1. adsorbed Si atom on Hf/Si-terminated HfSi(110) (FeB type), ideal bulk termination: r²SCAN (remark: this method missed its lab check on pure metals' adatoms; another, rearranged cut of this plane is lower; this ideal face wouldn't be stable in equilibrium) migration barrier (along [001]) 1.43 eV, migration barrier (across [001]) 1.66 eV
2. diffusion of the Si vacancy along the metastable form of the coincidence interface of C54 TiSi2(001) with N-terminated wurtzite AlN(000-1), 4:9 surface cell match, 0.1° rotation, AlN strained by 2.5% and 1.9%, a < b < c setting: r²SCAN (remark: this method missed its lab check; an idealized interface; may depend on the cell's width; the clean interface may be only metastable) migration barrier (along [110]) 2.12 eV, migration barrier (in the plane, perpendicular to [110]) 2.12 eV, migration barrier in the easiest direction minus the bulk's 1.73 eV, migration barrier in the easiest direction minus the bulk's, plus the segregation energy -0.81 eV
3. ruthenium metal (#194), vacancy-mediated Co diffusion, substitutional on the Ru site, paired with V_Ru: optB86b-vdW on r2SCAN geometries (remark: not checked against measurements) migration barrier (in all three dimensions) 2.03 eV, top of the highest hop in which the guest moves (above the lowest guest-vacancy pair) 1.79 eV, solute-vacancy binding energy (positive if they attract) 0.11 eV
4. Rh vacancy on Rh-terminated Pnma Rh2Si(100), unreconstructed surface, lowest-energy termination: r²SCAN (remark: this method missed its lab check on pure metals' adatoms; a lower form of the defect may exist) migration barrier (along [010]) 0.43 eV, activation energy of diffusion, formation plus migration (along [010], stoichiometric crystal at 300 °C) 0.70 eV
5. tantalum monocarbide (#225), vacancy-mediated Li diffusion, substitutional on the Ta site, paired with V_Ta: RPBE on r2SCAN geometries (remark: not checked against measurements; the lowest pair isn't fully relaxed; activation energies built on it missed their lab check) migration barrier (in all three dimensions) 4.53 eV, top of the highest hop in which the guest moves (above the lowest guest-vacancy pair) 1.94 eV
6. rock-salt titanium monocarbide, H diffusing interstitially, path: the lowest for long-range travel: PBEsol (remark: a doubtful electronic state; not checked against measurements) migration barrier 0.36 eV, migration volume (positive if pressure raises the barrier) -1.0 Å³, slope of the migration barrier with tensile biaxial strain in the (001) plane 26 meV/%, slope of the migration barrier with tensile strain under uniaxial stress along [100] 11 meV/%
7. molybdenum, vacancy-assisted diffusion of substitutional In on Mo sites, path: the lowest for long-range travel: r²SCAN migration barrier 1.67 eV
8. diffusion of the Al interstitial or interstitialcy in bulk diamond-cubic Si, in the +1 charge state: r²SCAN (remark: not checked against measurements; no finite-size charge correction; not relaxed in its magnetic state) migration barrier 1.21 eV
9. hafnium mononitride (#225), vacancy-mediated Ni diffusion, substitutional on the N site, paired with V_N: HSE06 on r2SCAN geometries (remark: not checked against measurements; a hybrid on so coarse a k-mesh is unreliable in a metal; activation energies built on it missed their lab check) migration barrier (in all three dimensions) 3.23 eV, top of the highest hop in which the guest moves (above the lowest guest-vacancy pair) 3.23 eV
10. Al2La (#227), La vacancy (V_La): PBEsol (remark: the same calculation in r2SCAN missed its lab check on diffusion in compounds) migration barrier 0.70 eV, activation energy of diffusion, formation plus migration (stoichiometric crystal at 300 °C) 2.17 eV
11. anatase titania (#141), B diffusing interstitially, path: the lowest for long-range travel, charge +3: r²SCAN (remark: not checked against measurements) migration barrier 1.16 eV, migration volume (positive if pressure raises the barrier) 2.1 Å³, slope of the migration barrier with tensile biaxial strain in the (001) plane -69 meV/%, slope of the migration barrier with tensile strain under uniaxial stress along [100] (minimum over orientations) -34 meV/%, slope of the migration barrier with tensile strain under uniaxial stress along [100] (maximum over orientations) -21 meV/%
12. TiAlN2 (I41/amd), W migration by the interstitial mechanism, an ordered alloy: HSE06 on r2SCAN geometries (remark: not checked against measurements; a hybrid on so coarse a k-mesh is unreliable in a metal) migration barrier (along [100]) 2.87 eV